DFT results

L12 TiZn3 [Pm-3m] | r²SCAN | ΔE_f: -0.2 eV atom⁻¹
tetragonal Hf₃Ti₂Co₂Pd₁₃ intermetallic [P4/mmm] | r²SCAN | ΔE_f: -0.7 eV atom⁻¹
monoclinic lanthanum tin oxide La₂Sn₂O₅ [P2₁/m] | r²SCAN+rVV10 | ΔE_f: -2.6 eV atom⁻¹
trigonal nickel antimonide Ni₁₁Sb [P-3m1] | r²SCAN | ΔE_f: 0.0 eV atom⁻¹
hexagonal Ti₂OSe₂ [P6₃/m] | r²SCAN+rVV10 | ΔE_f: -1.9 eV atom⁻¹
monoclinic iron orthoniobate (FeNbO₄) [C2/m] | r²SCAN | ΔE_f: -2.4 eV atom⁻¹
BiSc3Te6 [P4/mmm] | r²SCAN+rVV10 | ΔE_f: -0.9 eV atom⁻¹
rhombohedral mercury cadmium oxide HgCdO₂ [R-3m] | r²SCAN+rVV10 | ΔE_f: -0.9 eV atom⁻¹
tetragonal Li₈GeO₃N₂ [I-4m2] | r²SCAN | ΔE_f: -1.4 eV atom⁻¹
orthorhombic gallium germanide Ga₃Ge₂ [Cmce] | r²SCAN | ΔE_f: 0.1 eV atom⁻¹
Mn6GaSiC2 [Fm-3m] | r²SCAN | ΔE_f: -0.1 eV atom⁻¹
trigonal zinc palladium gallium telluride ZnPdGa₂Te₅ [P3m1] | r²SCAN+rVV10 | ΔE_f: -0.4 eV atom⁻¹
monoclinic gallium aluminum oxide Ga₃Al₁₀O₁₇ [C2/m] | r²SCAN | ΔE_f: -2.9 eV atom⁻¹
monoclinic K₂Nb₃SbO₁₁ [C2] | r²SCAN | ΔE_f: -2.5 eV atom⁻¹
cubic trivanadium silicide (V₃Si) [Fm-3m] | r²SCAN | ΔE_f: -0.4 eV atom⁻¹ [expt.: V3Si (cubic, Pm-3n): formation enthalpy = -154.9 kJ/mol]
monoclinic Ni₂Sb₂Te₅ [C2/m] | r²SCAN+rVV10 | ΔE_f: -0.2 eV atom⁻¹